| Crystal | Symmetry | Method | Shear modulus (VRH average) [GPa] | VRH-averaged elastic modulus E [GPa] | Poisson's ratio (Hill) | Longitudinal acoustic velocity (polycrystalline average) [km s⁻¹] | Transverse elastic wave velocity in the polycrystal [km s⁻¹] | Elastic-constant Debye temperature TD [K] |
|---|---|---|---|---|---|---|---|---|
| CuTlSSe | I2_12_12_1 | DFT-PBEsol | 20.69 | 55.78 | 0.348 | 3.629 | 1.754 | 205.2 |
| Sc2FeRuIn2 | Amm2 | DFT-PBEsol | 59.98 | 154.1 | 0.285 | 5.103 | 2.800 | 359.8 |